First-principles data

formula & space group & case & theory & remark & result \\
\hline
O vacancy plus S close to the interface between amorphous Al$_{2}$O$_{3}$ and β-phase Ga$_{2}$O$_{3}$($\bar{2}$01) & - & depth in a-Al$_{2}$O$_{3}$ = 1.1 Å, relative to interface 1 & DFT-HSE06 & one site in one model & integrated spin density in charge state +3 1 μB; distance from the S atom to its nearest bonded neighbor, O, in the +3 charge state 1.544 Å; intrinsic atomic orbital (IAO) partial charge of S in charge state +3 0.67 e; largest local magnetic moment by Hirshfeld analysis, on S, charge state +3 0.53 μB \\
HfZrO4 & Pc & Al on Zr's site next to Y on Zr's site, polar orthorhombic phase, Hf and Zr in alternate (001) planes, charge -1, spin 1/2, about C1 symmetry, nucleus: O with 1 Al at 2.00 Å, 1 Zr at 2.06 Å and 1 Hf at 2.17 Å, 2.3 Å from the atom with the most spin & DFT-HSE06 & this charge is never the stable one & site-projected net spin of p character (PAW sphere) 0.196 electrons \\
F⁻-mediated splitting of MoO$_{2}$(OH)-OMoO$_{2}$OH (MoO$_{3}$ model cluster) at its Mo–O bond under aqueous conditions & - & with 3 extra explicit water molecules and 1 M etchant, route where the new group first attaches to the metal & LC-ωPBE-D3(BJ)/SMD//B3LYP-D4 & this method missed its lab check; the change with temperature is unreliable; the metal has fewer neighbors than in many solids, so may react far more easily than its film; the metal may hold too few waters; ωB97M-V's barriers on metals are below measured ones; forms with a further bridge, which can be much lower, were left out & log10 of the Eyring rate constant per bond (s⁻¹) at 80 °C and 1 M etchant 8.1 \\
a-GaZnO (Ga:Zn = 1:2) & - & O atom (neighbours Zn at 1.91 Å (which has 4 O), Zn at 1.91 Å (4 O), Zn at 1.95 Å (4 O)), undefected host, quenched structure no. 4, broadening width 1 eV, energies corrected to reproduce the experimental peak in ZnO & LAK with a full core hole on r2SCAN geometries & not checked against measurements; a learned potential made the glass & O K-edge XANES peak height (absolute cross section, peak 1 of 4) 1.03 Mb; σ$_{peak}$ (O K-edge, 2nd of 4 peaks) 0.96 Mb; peak absorption cross section σ$_{peak}$ at the oxygen K edge (3rd peak out of 4) 0.45 Mb; O K-edge absorption cross section at the 4th of 4 peaks 0.42 Mb \\
isolated slab with 6 metal-atom layers built from bulk P42/nmc ZrO$_{2}$ in the (101) orientation & - & indexed on a 3.6 × 3.6 × 5.2 Å cell, bare, doped with 1 Ta for Zr and 1 N for O per 45 Å² cell, dopants in the middle layers & LDA on r2SCAN+rVV10 geometries & not checked against measurements & Ta solution energy with monoclinic TaON as source and monoclinic ZrO$_{2}$ as sink 0.760 eV per Ta; magnitude of the doping-induced change in the vacuum-level step 0.08 eV \\
In_Si near the a-SiO$_{2}$/a-InGaZnO$_{4}$ interface & - & site in the amorphous SiO$_{2}$ film, 5.5 Å off interface 1, CN = 4 (O) & HISS & one site in one model; shallow levels aren't counted & stable charge state at the a-InGaZnO$_{4}$ VBM 1 e; q(E$_{F}$ = E$_{CBM}$), a-InGaZnO$_{4}$ -1 e \\
amorphous 2:2:1 indium-gallium-zinc oxide & - & O atom (neighbours Ga at 1.86 Å (which has 4 O), Ga at 1.88 Å (4 O), In at 2.18 Å (5 O)), undefected host, quenched structure no. 6, broadening width 1 eV, energies corrected to reproduce the experimental peak in ZnO & r2SCAN with a full core hole & such values missed their lab check; a learned potential made the glass & O K-edge XANES onset energy at σ = 0.25 Mb 532.48 eV; centre of gravity of the oxygen K-edge X-ray absorption spectrum over 528–548 eV 538.76 eV; O K-edge XAS peak position (1st of 3 peaks) 535.1 eV; E$_{peak}$ (O K-edge XAS, 2nd of 3 peaks) 537.9 eV; O K-edge XAS peak energy E$_{peak}$ (3rd of 3) 546.5 eV \\
wurtzite ZnO & P63mc & Al on Zn's site next to Cu on Zn's site, charge 0, C1 symmetry, local vibrational mode: the 3rd highest of 7 & RPBE at r2SCAN's lattice & its lab check passed, but had no case like this; the structure may be metastable in r2SCAN & ν$_{harm}$ 673 1/cm \\
one Ta atom on free-standing monolayer 1H-MoSe2 with a vacancy of one Mo and three of its Se neighbours (cut from the upper face) & - & - & RPBE on r2SCAN+rVV10 geometries & the same calculation in r2SCAN+rVV10 missed its lab check & E$_{bind}$ at the most favourable binding site, free-atom reference, positive when bound 8.63 eV; energy at the penetration transition state, referenced to the free atom -7.23 eV; ΔE$_{min}$ (ref. adatom on pristine sheet) -6.93 eV; relative energy of the pass-through transition state (zero: adatom on pristine sheet) -5.53 eV \\
F-doped amorphous In-Ga-O (one F_O, In:Ga = 1:5) & - & O site originally coordinated by three Ga atoms at 1.87, 1.91 and 1.92 Å & DD-PBE0 & a learned potential made the glass; not checked against measurements; one site in one model; includes a lasting rearrangement of the glass & Fermi level, counted upwards from the conduction band minimum, at which the ion takes two electrons and parts into a neutral O vacancy and a distant ion (charge +1) -0.18 eV \\
reactant complex (RC) for InF$_{3}$ + (CH$_{3}$)$_{3}$CNH$_{2}$ → In((CH$_{3}$)$_{3}$CNH)F$_{2}$ + HF (protolysis, gas phase) & - & singlet spin state & PW6B95-D3(BJ)//ωB97X-D3(BJ) & not checked against measurements & enthalpy relative to the separated reactants at 298 K -161.2 kJ/mol \\
Si$_{2}$N$_{2}$O & Cmc2$_{1}$ & chromium dopant on a silicon site, charge +1, spin 1/2, about C1 symmetry, nucleus: Cr with 1 O at 1.70 Å and 3 N at 1.75 to 1.77 Å, part of the defect and with the most spin & DD-PBE0 on HSE06 geometries & - & ∫(ρ↑ − ρ↓) dV over the atom's Voronoi cell 1.173 electrons \\
Al$_{3}$Ti & I4/mmm & free-standing (112) slab, 1.83 nm thick,, TiAl3-type structure, 8 atomic layers, 300 K, conduction along [11$\bar{1}$], from projections on atomic spheres & DFT-r2SCAN & magnetic here, unlike the bulk, perhaps spuriously; functionals differ widely on its moments & layer-resolved ballistic conductance fraction (layer 1 from the top, mixed Al–Ti plane) 16.6 %; layer-resolved ballistic conductance fraction (layer 2 from the top, mixed Al–Ti plane) 11.4 %; layer-resolved ballistic conductance fraction (layer 3 from the top, mixed Al–Ti plane) 10.7 %; layer-resolved ballistic conductance fraction (layer 4 from the top, mixed Al–Ti plane) 11.4 %; layer-resolved ballistic conductance fraction (layer 5 from the top, mixed Al–Ti plane) 11.4 %; layer-resolved ballistic conductance fraction (layer 6 from the top, mixed Al–Ti plane) 10.7 % \\
c-In$_{2}$O$_{3}$ & - & interstitial hydrogen atom neighboring a carbon dopant on an oxygen site, N↑ − N↓ equivalent to 1 μB at q = 0 and 0 μB at q = -1 & DFT-r2SCAN & one charge is never the lowest (negative U) & offset ΔQ of the potential energy curve minima for charge states 0 and -1 2.84 amu^½ Å; peak atomic displacement for the 0/-1 charge-state pair 0.47 Å \\
elementary step BH$_{2}$OC(CH$_{3}$)(CHC(CH$_{3}$)(O))(ads) → acac(ads) + BH$_{2}$(ads) on the Ru(10$\bar{1}$5) surface & - & acac: acetylacetonate & harmonic transition-state theory on RPBE//rev-vdW-DF2 & a lower, chelated state may have been missed & log10(k$_{f}$/s⁻¹) at 200 °C 8.5; log10(k$_{f}$/s⁻¹) at 300 °C 9.5; log10(k$_{f}$/s⁻¹) at 400 °C 10.1 \\
amorphous GeSe2 & - & one CH4 molecule, at one cell's bottleneck, centred 2.25 Å from the nearest atom of the undisturbed glass, closest contact H to Se 2.77 Å, at the transition state & r2SCAN+rVV10 & a learned potential made the glass & highest harmonic frequency of the guest (host atoms fixed) 3160 1/cm; guest harm. vib. freq. (2nd highest, glass fixed) 3140 1/cm; 3rd highest guest harmonic frequency in the frozen-host approximation 3130 1/cm; 4th highest harmonic eigenfrequency of the guest with the glass immobilised 3000 1/cm; 5th highest harmonic eigenfrequency of the guest with the glass immobilised 1530 1/cm; 6th highest harmonic eigenfrequency of the guest with the glass immobilised 1520 1/cm \\